DFT results

Formula  Symmetry  Case  Functional  Remark  Result
hafnium zirconate  Pc  tantalum substituting for hafnium next to gallium substituting for hafnium, ordered alloy, lowest-energy configuration for each charge state  DD-r2SCAN  the supercell may bias an open shell's anisotropy; not checked against measurements  ∂E^f/∂ε_biax, (001) plane, tensile ε > 0, q = -1, EF = VBM 36 meV/%; formation energy strain slope, uniaxial tension ∥ [100], q = -1, EF − E_VBM = 0 13 meV/%
HfSiO4  I41/amd  Ni on Hf's site, in its lowest form at each charge  DD-r2SCAN  the supercell may bias an open shell's anisotropy; not checked against measurements  ∂E^f/∂ε_biax, (001) plane, tensile ε > 0, q = -1, EF = VBM 130 meV/%; lowest slope of formation energy vs. tensile strain among defect orientations, uniaxial stress along [100], charge -1, Fermi level at the valence band maximum 41 meV/%; max ∂E_form/∂ε for [100] uniaxial stress, tension positive, maximum taken over orientations, charge state q = -1, εF = VBM 82 meV/%
beta-Ga2O3  C2/m  Cl on O's site next to Fe on Ga's site, in its lowest form at each charge  DD-r2SCAN  the supercell may bias an open shell's anisotropy; not checked against measurements  ∂E^f/∂ε_biax, (001) plane, tensile ε > 0, q = +1, EF = VBM -134 meV/%; formation energy strain slope, uniaxial tension ∥ [100], q = +1, EF − E_VBM = 0 -18 meV/%
tetragonal germanium(IV) oxide  -  nitrogen substituting for oxygen next to nitrogen substituting for oxygen, charge-state-specific ground-state geometry  DD-r2SCAN  the supercell may bias an open shell's anisotropy; not checked against measurements  ∂E^f/∂ε_biax, (001) plane, tensile ε > 0, q = -1, EF = VBM -108 meV/%; lowest slope of formation energy vs. tensile strain among defect orientations, uniaxial stress along [100], charge -1, Fermi level at the valence band maximum -32 meV/%; max ∂E_form/∂ε for [100] uniaxial stress, tension positive, maximum taken over orientations, charge state q = -1, εF = VBM -25 meV/%
monoclinic hafnium(IV) oxide  -  nitrogen substituting for oxygen next to barium substituting for hafnium, charge-state-specific ground-state geometry  HSE06  the supercell may bias an open shell's anisotropy; not checked against measurements  ∂E^f/∂ε_biax, (001) plane, tensile ε > 0, q = +2, EF = VBM -304 meV/%; formation energy strain slope, uniaxial tension ∥ [100], q = +2, EF − E_VBM = 0 -63 meV/%
alpha-aluminum(III) oxide  R3̄c  magnesium substituting for aluminum next to carbon substituting for aluminum, charge-state-specific ground-state geometry  DD-r2SCAN  the supercell may bias an open shell's anisotropy; not checked against measurements  ∂E^f/∂ε_biax, (001) plane, tensile ε > 0, q = +1, EF = VBM 33 meV/%; lowest slope of formation energy vs. tensile strain among defect orientations, uniaxial stress along [100], charge +1, Fermi level at the valence band maximum -7 meV/%; max ∂E_form/∂ε for [100] uniaxial stress, tension positive, maximum taken over orientations, charge state q = +1, εF = VBM 28 meV/%
α-quartz silicon(IV) oxide  -  magnesium substituting for silicon next to boron substituting for silicon, charge-state-specific ground-state geometry  HSE06  the supercell may bias an open shell's anisotropy; not checked against measurements  formation energy sensitivity to equibiaxial tensile strain in the (001) plane for the defect with charge 0, ∂E_form/∂ε -1 meV/%; dE_f/dε for uniaxial stress ∥ [100] (ε > 0 in tension, q = 0, min. over orientations) -45 meV/%; highest slope of formation energy vs. tensile strain among defect orientations, uniaxial stress along [100], charge 0 61 meV/%
bixbyite diindium trioxide  Ia3̄  nitrogen substituting for oxygen next to magnesium substituting for indium, charge-state-specific ground-state geometry  HSE06  the supercell may bias an open shell's anisotropy; not checked against measurements  (dE_f/dε_∥)_min over orientations, (001) biaxial strain, tension positive, q = +2, EF = E_VBM -82 meV/%; upper bound over defect orientations of the formation energy change per unit tensile biaxial strain in the (001) plane, charge +2, Fermi level at VBM 8 meV/%; lowest slope of formation energy vs. tensile strain among defect orientations, uniaxial stress along [110], charge +2, Fermi level at the valence band maximum -34 meV/%; max ∂E_form/∂ε for [110] uniaxial stress, tension positive, maximum taken over orientations, charge state q = +2, εF = VBM 25 meV/%
rutile SnO2  P42/mnm  Ga on Sn's site next to Ga on Sn's site, in its lowest form at each charge  DD-r2SCAN  the supercell may bias an open shell's anisotropy; not checked against measurements  ∂E^f/∂ε_biax, (001) plane, tensile ε > 0, q = -1, EF = VBM 69 meV/%; formation energy strain slope, uniaxial tension ∥ [100], q = -1, EF − E_VBM = 0 14 meV/%
magnesium monoxide  Fm3̄m  lithium substituting for magnesium next to boron substituting for magnesium, charge-state-specific ground-state geometry  HSE06  the supercell may bias an open shell's anisotropy; not checked against measurements  (dE_f/dε_∥)_min over orientations, (001) biaxial strain, tension positive, q = -1, EF = E_VBM -30 meV/%; upper bound over defect orientations of the formation energy change per unit tensile biaxial strain in the (001) plane, charge -1, Fermi level at VBM 2 meV/%; lowest slope of formation energy vs. tensile strain among defect orientations, uniaxial stress along [110], charge -1, Fermi level at the valence band maximum -47 meV/%; max ∂E_form/∂ε for [110] uniaxial stress, tension positive, maximum taken over orientations, charge state q = -1, εF = VBM 41 meV/%
cubic calcium difluoride  -  fluorine interstitial next to a fluorine interstitial, charge-state-specific ground-state geometry  HSE06  the supercell may bias an open shell's anisotropy; not checked against measurements  lower bound over defect orientations of the formation energy change per unit tensile biaxial strain in the (001) plane, defect charge 0 -143 meV/%; maximum dE_f/dε over defect orientations for biaxial tensile strain in the (001) plane, charge state 0 -106 meV/%; dE_f/dε for uniaxial stress ∥ [110] (ε > 0 in tension, q = 0, min. over orientations) -57 meV/%; highest slope of formation energy vs. tensile strain among defect orientations, uniaxial stress along [110], charge 0 -15 meV/%
cubic yttrium sesquioxide  -  oxygen vacancy next to zirconium substituting for yttrium, charge-state-specific ground-state geometry  r2SCAN  the supercell may bias an open shell's anisotropy; not checked against measurements  lower bound over defect orientations of the formation energy change per unit tensile biaxial strain in the (001) plane, defect charge 0 17 meV/%; maximum dE_f/dε over defect orientations for biaxial tensile strain in the (001) plane, charge state 0 34 meV/%; dE_f/dε for uniaxial stress ∥ [110] (ε > 0 in tension, q = 0, min. over orientations) -7 meV/%; highest slope of formation energy vs. tensile strain among defect orientations, uniaxial stress along [110], charge 0 35 meV/%